Calculated properties

Within DFT-PBEsol, Ca-substituted wurtzite GaN, 6.25% on cation sites, with 2.08% of N sites vacant to compensate (stress-free, one quasi-random Ga45Ca3N47 cell) (remark: the same calculation in r2SCAN+rVV10 missed its lab check) is found to have an ε_xx^∞ (x ⊥ c) of 6.26 and a high-frequency dielectric constant parallel to the c axis of 6.40.

Within DFT-r2SCAN, an O atom (bonded to 1 In and 3 Zn; 3.33 Å from the defect) at an O vacancy (charge 0; the missing O was bonded to 2 In, 1 Ga and 1 Zn; nearest metals Ga at 1.6 Å, In at 1.8 Å, Zn at 2.3 Å, In at 2.7 Å and In at 3.5 Å) in amorphous In-Ga-Zn oxide (In:Ga:Zn = 5:1:6) (remark: not checked against measurements; a learned potential made the glass; with the core hole its sign may differ) is found to have an initial-state chemical shift of the O 1s binding energy from its mean in the defect-free film of -0.16 eV and an O 1s binding energy shift without final-state effects, relative to the same atom in the absence of the defect of 0.20 eV.

Within r2SCAN+rVV10, a C atom (in C2H6NSn; bonded to 3 H and N; one of 2 alike) of the adsorbed product of the step O-H* + (O)2Sn(NMe2)2* → (O)3Sn(NMe2)* + HNMe2 (earlier: Sn(NMe2)4 binds at O-H and loses NMe2 as HNMe2, then the grafted group loses NMe2 as HNMe2 to another O-H) on non-crystalline SiO2 carrying 4.1 OH per nm² of surface (coverage 0.69 per nm²) (remark: one small patch, and a learned potential made the glass; the surface is metastable, as it has a lower form; the product may have lower forms) is found to have a smallest bonded C–H distance of 1.09 Å, a longest C–H bond of 1.10 Å, a carbon–nitrogen bond length of 1.46 Å and a height above the topmost non-hydrogen atom of the adsorbate-free surface of 2.5 Å.

The reaction O-H* + Hf(MeCp)2Me(OMe) → O-Hf(MeCp)2(OMe)* + CH4 (Hf(MeCp)2Me(OMe) = methoxo(methyl)bis(methylcyclopentadienyl)hafnium) on hydroxylated m-ZrO2(-111) with 4.5 × 10¹⁴ bridging OH/cm² (1.33 nm² cell) was studied in r2SCAN+rVV10 (remark: not checked against measurements; other bonds change too), where its reaction energy from the separated reactants to the adsorbed products equals -3.29 eV, its ΔE, separated reactants → separated products equals -3.09 eV and its by-product desorption energy equals 0.20 eV.